ZrIrZn (Cmcm) by r2SCAN -> reflectance (450 nm) 41 %, reflectance (550 nm) 43 %, reflectance (633 nm) 46 %, reflectance (650 nm) 47 %
Ca2Ag5Au4 (Fmmm) by r2SCAN -> reflectance (450 nm) 56 %, reflectance (550 nm) 69 %, reflectance (633 nm) 72 %, reflectance (650 nm) 72 %
rhombohedral Ba₂NiRuGa₆ (R3̄m) by r2SCAN -> reflectance (450 nm) 54 %, reflectance (550 nm) 47 %, reflectance (633 nm) 49 %, reflectance (650 nm) 50 %
rhombohedral Sc₄PtAg₂In (R3̄m) by r2SCAN -> reflectance (450 nm) 39 %, reflectance (550 nm) 43 %, reflectance (633 nm) 44 %, reflectance (650 nm) 44 %